| Compound | Symmetry | Case | Theory | Result |
|---|---|---|---|---|
| C4H6N6O3 | C2/c | +2.4% biaxial strain in the (001) plane, other dimensions held | DFT (r2SCAN) | hole effective mass (harmonic mean over directions) 4.442 m_0 |
| CaSrTeO$_{5}$ | P1, #1 | - | hybrid DFT (HSE06) | ΔH$_{f}$ -2.1 eV per atom |
| Se$_{2}$F | C2/m, #12 | - | DFT (LDA) | volume 18 Å^3/atom |
| Fe$_{3}$OsTa$_{4}$ | P4/mmm, #123 | - | r2SCAN+rVV10 | density of states within about 0.2 eV of the Fermi energy 0.554 states/eV per atom; spin polarisation of the electronic states near the Fermi level 54.80 %; maximum spin magnetic moment on a single atom 1.885 μB |